Calculated properties

- Cd3S2Se [Immm, #71], neutral cadmium vacancy (VCd) (site 2 of 2), 30 atoms per supercell, pure elements as reference: PBEsol formation energy 2.29 eV
- Y12Ni6Sn [Im-3], neutral Sn-on-Ni antisite, 38-atom cell, from the pure elements: PET-OMat-S (machine-learned potential) formation energy 0.20 eV